Simulation summary

With DFT-PBEsol, we obtain for the Zn<sub>Cd</sub> defect (site 3 of 3) in Cd<sub>5</sub>MgTe<sub>6</sub> in P2, No. 3 (1 out of 10) a substitutional energy of 0.0 eV.
With DFT-HSE06, we obtain for the P<sub>C</sub> defect (site 3 of 4) in Nb<sub>3</sub>Ti<sub>3</sub>Hf<sub>2</sub>C<sub>4</sub> in P3m1, No. 156 (1 out of 16) a substitutional energy of 1.1 eV.
With DFT-PBEsol, we obtain for the Er<sub>Ti</sub> defect in orthorhombic TiBaO<sub>3</sub> (1 out of 8) a substitutional energy of 1.9 eV.
With DFT-PBEsol, we obtain for Al substituting for Ga (6-fold site) in Y3Cu2Ga9 in C2/m (1 in 18) a substitutional energy of 0.0 eV.
With DFT-r2SCAN, we obtain for the Cd<sub>Mn</sub> defect in Mn<sub>4</sub>MoTi in F-43m, No. 216 (1 out of 16) a substitutional energy of 2.0 eV.
With DFT-PBEsol, we obtain for the Ca<sub>Ag</sub> defect in chalcopyrite InAgSe<sub>2</sub> in I-42d, No. 122 (1 out of 8) a substitutional energy of -2.3 eV.
With r2SCAN+rVV10, we obtain for the Sn<sub>Cd</sub> defect in stannite CdCu<sub>2</sub>GeTe<sub>4</sub> (1 out of 5) (remark: doubtful: it includes the strain energy of another functional's geometry) a substitutional energy of 1.3 eV.
Calculations on Cl substituting for O (4-fold site) in CaIrO3 in Cmcm (1 in 18) with mBEEF (remark: doubtful: it includes the strain energy of another functional's geometry) yield a substitutional energy of 3.0 eV.
Calculations on the Co<sub>Zr</sub> defect in Ruddlesden-Popper ZrBa<sub>2</sub>O<sub>4</sub> (1 out of 5) with DFT-r2SCAN yield a substitutional energy of 9.0 eV.
With DFT-HSE06, we obtain for the S<sub>Cl</sub> defect (site 2 of 2) in Fr<sub>2</sub>AsCl<sub>5</sub> in I4mm, No. 107 (1 out of 20) a substitutional energy of 2.4 eV.
With DFT (LDA), we obtain for the Sn<sub>Ga</sub> defect (site 2 of 6) in a sheet of Ga<sub>6</sub>Te<sub>5</sub>Se (1 out of 18) (remark: doubtful: it includes the strain energy of another functional's geometry) a substitutional energy of 1.0 eV.
With DFT-HSE06, we obtain for the Cd<sub>Y</sub> defect in AlB2-type YB<sub>2</sub> in P6/mmm, No. 191 (1 out of 8) a substitutional energy of 3.0 eV.
Calculations on the Ge<sub>In</sub> defect in ordered In<sub>0.25</sub>Ga<sub>0.75</sub>N in R3m, No. 160 (1 out of 4) with DFT-r2SCAN yield a substitutional energy of 0.1 eV.
With DFT (LDA), we obtain for the Ni<sub>Ir</sub> defect in IrPbNaH<sub>6</sub> in F-43m, No. 216 (1 out of 4) (remark: doubtful: it includes the strain energy of another functional's geometry) a substitutional energy of 2.4 eV.
With DFT-HSE06, we obtain for Pt substituting for Au (site 1 of 3) in La2Au4Al3Si in P-4m2 (1 in 16) a substitutional energy of -0.9 eV.
With DFT-PBEsol, we obtain for the N<sub>O</sub> defect in Cu<sub>3</sub>Ru<sub>4</sub>LaO<sub>12</sub> in Im-3, No. 204 (1 out of 24) a substitutional energy of 1.9 eV.